Calculated properties

Y-Ag compound YAg₂ (space group I4/mmm), r2SCAN-optimized geometry
functional: GGA-PBEsol
ρ₀λ product along a (constant mean free path approximation): 15.4 ×10⁻¹⁶ Ω m²
ρλ along the c axis at constant λ: 17.7 ×10⁻¹⁶ Ω m²
product of bulk resistivity and electron mean free path ρ0λ (constant λ, conductivity averaged over directions): 16.1 ×10⁻¹⁶ Ω m²

Mg₂Ir₅BeB₂ (magnesium iridium beryllium boride) (space group P4/mbm), r2SCAN-optimized geometry
functional: r²SCAN
ρ₀λ product along a (constant mean free path approximation): 21.1 ×10⁻¹⁶ Ω m²
ρλ along the c axis at constant λ: 6.66 ×10⁻¹⁶ Ω m²
product of bulk resistivity and electron mean free path ρ0λ (constant λ, conductivity averaged over directions): 12.2 ×10⁻¹⁶ Ω m²

La-Rh compound LaRh₃ (space group P6₃/mmc), r2SCAN-optimized geometry
functional: HSE
ρ₀λ product along a (constant mean free path approximation): 12.8 ×10⁻¹⁶ Ω m²
ρλ along the c axis at constant λ: 14.3 ×10⁻¹⁶ Ω m²
product of bulk resistivity and electron mean free path ρ0λ (constant λ, conductivity averaged over directions): 13.3 ×10⁻¹⁶ Ω m²

Ca-Mg-Pb compound CaMgPb (space group Pnma), r²SCAN meta-GGA geometry, axes labelled c, a, b from longest to shortest
functional: r²SCAN
remark: its Fermi surface is small, so slight doping could change this greatly
ρ₀λ product along a (constant mean free path approximation): 629 ×10⁻¹⁶ Ω m²
ρ₀λ product along b (constant mean free path approximation): 912 ×10⁻¹⁶ Ω m²
ρλ along the c axis at constant λ: 617 ×10⁻¹⁶ Ω m²
product of bulk resistivity and electron mean free path ρ0λ (constant λ, conductivity averaged over directions): 697 ×10⁻¹⁶ Ω m²